DFT results

TiBiS2 in P-6m2, hexagonal, +3.6% shear strain between [11-20] and [0001] | HSE06 | lowest ω_opt(Γ) (< 0 if imaginary) 44.98 cm^-1